Calculated properties

- tetragonal ordered Mg0.5Zn0.5Te (I-42d): r²SCAN+rVV10 Zn 3d orbital occupancy per atom 10, mean energy of the filled zinc 3d states measured from the valence band edge -6.50 eV, Te 5s orbital occupancy per atom 1.9, mean energy of the filled tellurium 5s states measured from the valence band edge -10.55 eV, Te 5p orbital occupancy per atom 5.2, mean energy of the filled tellurium 5p states measured from the valence band edge -1.89 eV
- MgRh2Si2 (I4/mmm): r²SCAN Rh 4d orbital occupancy per atom 8.5, normalized first moment of the occupied Rh 4d projected density of states about E_F -3.50 eV, Si 3p orbital occupancy per atom 3.0, normalized first moment of the occupied Si 3p projected density of states about E_F -4.35 eV
- monoclinic TlSbP2S6 (P21): r²SCAN+rVV10 Tl 6s orbital occupancy per atom 2.0, mean energy of the filled thallium 6s states measured from the valence band edge -3.57 eV, Tl 6p orbital occupancy per atom 0.9, Sb 5s orbital occupancy per atom 1.9, mean energy of the filled antimony 5s states measured from the valence band edge -8.00 eV, Sb 5p orbital occupancy per atom 2.3
- orthorhombic Mg5Y2 (Ibam): r²SCAN Y 4d orbital occupancy per atom 2.4, normalized first moment of the occupied Y 4d projected density of states about E_F -1.05 eV
- CuMn5Se8 (F-43m): r²SCAN Cu 3d orbital occupancy per atom 9.7, normalized first moment of the occupied Cu 3d projected density of states about E_F -2.39 eV, Mn 3d orbital occupancy per atom 5.3, normalized first moment of the occupied Mn 3d projected density of states about E_F -3.63 eV, Se 4p orbital occupancy per atom 4.8, normalized first moment of the occupied Se 4p projected density of states about E_F -3.32 eV
- orthorhombic Hf3CP (Cmcm): r²SCAN Hf 5d orbital occupancy per atom 3.0, normalized first moment of the occupied Hf 5d projected density of states about E_F -2.73 eV, C 2p orbital occupancy per atom 3.3, normalized first moment of the occupied C 2p projected density of states about E_F -3.50 eV, P 3p orbital occupancy per atom 3.7, normalized first moment of the occupied P 3p projected density of states about E_F -4.27 eV
- monoclinic Na2PtSe2O6 (C2/m): r²SCAN Pt 5d orbital occupancy per atom 8.3, mean energy of the filled platinum 5d states measured from the valence band edge -1.48 eV, Se 4p orbital occupancy per atom 2.1, mean energy of the filled selenium 4p states measured from the valence band edge -5.86 eV, O 2p orbital occupancy per atom 4.8, mean energy of the filled oxygen 2p states measured from the valence band edge -3.95 eV
- Ti5Ni3 (I4/mcm): r²SCAN Ti 3d orbital occupancy per atom 3.0, normalized first moment of the occupied Ti 3d projected density of states about E_F -1.63 eV, Ni 3d orbital occupancy per atom 8.8, normalized first moment of the occupied Ni 3d projected density of states about E_F -2.59 eV
- orthorhombic Cu2Pt2La3Ge4 (Immm): r²SCAN Cu 3d orbital occupancy per atom 9.7, normalized first moment of the occupied Cu 3d projected density of states about E_F -3.36 eV, Ge 4s orbital occupancy per atom 1.4, normalized first moment of the occupied Ge 4s projected density of states about E_F -8.90 eV, Ge 4p orbital occupancy per atom 3.0, normalized first moment of the occupied Ge 4p projected density of states about E_F -2.95 eV
- trigonal Al2Au6Zr (P-3m1): r²SCAN Zr 4d orbital occupancy per atom 3.2, normalized first moment of the occupied Zr 4d projected density of states about E_F -2.68 eV, Au 5d orbital occupancy per atom 9.7, normalized first moment of the occupied Au 5d projected density of states about E_F -4.89 eV, Al 3p orbital occupancy per atom 2.5, normalized first moment of the occupied Al 3p projected density of states about E_F -3.94 eV
- monoclinic Ga3Ni2Ba2 (C2/m): r²SCAN Ba 5p orbital occupancy per atom 5.9, normalized first moment of the occupied Ba 5p projected density of states about E_F -14.02 eV, Ni 3d orbital occupancy per atom 8.9, normalized first moment of the occupied Ni 3d projected density of states about E_F -1.69 eV, Ga 4s orbital occupancy per atom 1.3, normalized first moment of the occupied Ga 4s projected density of states about E_F -6.40 eV
- triclinic C10H15N5O6PbS2 (P-1): r²SCAN+rVV10 S 3p orbital occupancy per atom 3.8, mean energy of the filled sulfur 3p states measured from the valence band edge -4.33 eV